At the one-shot HSE06 on r²SCAN+rVV10 orbitals and geometries level, a free-standing (001) film of 12 cation layers cut from polar orthorhombic (Pca21) ZrO2 (polar axis c, with 1 × (F⁻ added on the positive face and O replaced by F on the negative face) per 27 Å² cell) (remark: not checked against measurements; the k-mesh can miss a band edge) shows an electron affinity (EA) based on the bulk conduction band edge, on the face with positive polarisation charge of 1.87 eV and an electron affinity (EA) based on the bulk conduction band edge, on the face with negative polarisation charge of 2.51 eV. At the HSE06 on r²SCAN+rVV10 geometries level, a free-standing (110) film of 8 cation layers cut from polar orthorhombic (Pca21) Hf0.5Zr0.5O2 (polar axis c, Hf and Zr in alternate planes, with 1 HF taken up on each face per 37 Å² cell) (remark: not checked against measurements; sensitive to the arrangement of H; the k-mesh can miss a band edge) shows a χ (bulk CBM, two-surface average) of 2.64 eV.